We ran r2SCAN+rVV10 with HSE06 band edges on an In2Se3-oct/WSeS van der Waals heterostructure (remark: this method failed a lab check: barrier for holes) and found that its valence band lineup (WSeS measured from In2Se3-oct) is 0.869 eV. When a ZrS2/CdPSe3 van der Waals heterostructure is calculated with r2SCAN+rVV10 with HSE06 band edges (remark: this method failed a lab check: barrier for holes), the valence band lineup (CdPSe3 measured from ZrS2) is 0.717 eV. When a Mo0.5W0.5S2/WSeS van der Waals heterostructure is calculated with r2SCAN+rVV10 with HSE06 band edges (remark: this method failed a lab check: barrier for holes), the valence band lineup (WSeS measured from Mo0.5W0.5S2) is 0.143 eV. When a MoTeS/PtSSe van der Waals heterostructure is calculated with r2SCAN+rVV10 with HSE06 band edges (remark: this method failed a lab check: barrier for holes), the valence band lineup (PtSSe measured from MoTeS) is 0.125 eV. We ran r2SCAN+rVV10 with HSE06 band edges on MgAl2S4 on PtO2 (remark: this method failed a lab check: barrier for holes) and found that its valence band lineup (PtO2 measured from MgAl2S4) is -2.29 eV.